DFT results

At the TM level, the (110) facet of Sc-Zr-Rh compound ScZrRh$_2$ (space group Fm-3m, No. 225) (thickness t = 11.4 Å) (remark: doubtful: it includes the strain energy of another functional's geometry) shows a surface energy γ of 1.80 J m-2. At the HSE06 level, the (100) facet of potassium sodium cadmium fluoride K$_2$NaCdF$_6$ (space group I4/m, No. 87) (thickness t = 12.0 Å) (remark: doubtful: it includes the strain energy of another functional's geometry) shows a surface energy γ of 0.33 J m-2. At the HSE06 level, the (11-20) facet of barium aluminum tin hydride BaAlSnH (space group P3m1, No. 156) (thickness t = 4.6 Å) shows a surface energy γ of 0.73 J m-2. At the PET-OMat-S (machine-learned potential) level, the (100) facet of titanium nickel germanide Ti$_4$NiGe$_3$ (space group I4/mcm, No. 140) (thickness t = 9.7 Å) shows a surface energy γ of 1.87 J m-2. At the rMS-RPBEl level, the (110) facet of strontium lanthanum cobalt hydride SrLaCoH$_6$ (space group F-43m, No. 216) (thickness t = 7.7 Å) (remark: doubtful: it includes the strain energy of another functional's geometry) shows a surface energy γ of 0.64 J m-2. According to r²SCAN, the (100) facet of beryllium zinc telluride BeZn$_2$Te$_3$ (space group Imm2, No. 44) (thickness t = 4.2 Å) has a surface energy γ of 0.27 J m-2. According to r2SCAN+SOC, the ordered Ga$_{0.4}$Al$_{0.6}$(10-11) surface (space group R-3m, No. 166) (thickness t = 10.0 Å) (remark: doubtful: it includes the strain energy of another functional's geometry) has a surface energy γ of 0.75 J m-2. According to r²SCAN, the NbReS$_2$Te$_2$(110) surface (space group Imm2, No. 44) (thickness t = 5.1 Å) (remark: doubtful: it includes the strain energy of another functional's geometry) has a surface energy γ of 0.50 J m-2. According to CHGNet 0.3.0 (machine-learned potential), the LuVO$_3$ perovskite(100) surface (thickness t = 5.5 Å) has a surface energy γ of 0.93 J m-2. According to PBEsol, the ordered Hg$_{0.5}$Zn$_{0.5}$Se(010) surface (space group Cm, No. 8) (thickness t = 6.2 Å) has a surface energy γ of 0.31 J m-2. At the SOGGA level, the (100) surface of CaRuRhC2 (space group I-4m2) (11.1 Å film) (remark: doubtful: it includes the strain energy of another functional's geometry) shows a surface energy γ of 1.71 J m-2. According to PET-OMat-S (machine-learned potential), the (001) facet of Co-Cu compound CoCu$_2$ (space group I4/mmm, No. 139) (thickness t = 22.0 Å) has a surface energy γ of 1.59 J m-2. At the HISS level, the (11-20) facet of calcium antimonide CaSb (space group R3m, No. 160) (thickness t = 9.7 Å) (remark: doubtful: it includes the strain energy of another functional's geometry) shows a surface energy γ of 0.74 J m-2. At the HSE06 level, the (100) surface of Ba2Cu3O5 (space group Cmmm) (7.9 Å film) (remark: doubtful: it includes the strain energy of another functional's geometry) shows a surface energy γ of 0.55 J m-2. At the PBEsol level, the (010) facet of scandium vanadium carbide Sc$_2$VC$_2$ (space group C2/c, No. 15) (thickness t = 9.7 Å) shows a surface energy γ of 2.22 J m-2. According to HSE06, the (100) facet of Zr-Ti-In compound Zr$_4$TiIn$_3$ (space group I4/mmm, No. 139) (thickness t = 4.3 Å) (remark: doubtful: it includes the strain energy of another functional's geometry) has a surface energy γ of 1.46 J m-2.